Simulation summary

4H-silicon carbide (P63mc), complex formed by a Mg substitutional on Si and a vacancy on the C sublattice (Mg_Si–V_C), 4H polytype, charge +1, spin 1/2, on the hexagonal site of Si and the quasi-cubic site of C, about C1 symmetry, nucleus: C with 3 Si at 1.82 to 1.84 Å and 1 Mg at 2.09 Å, 3.39 Å from the atom with the most spin | DD-PBE0 on HSE06 geometries | isotropic HFCC for ¹³C: 9.60 MHz | dipolar ¹³C hyperfine coupling constant T (A∥ = a_iso + 2T): 6.91 MHz | net spin within the atom's Voronoi cell: 0.068 electrons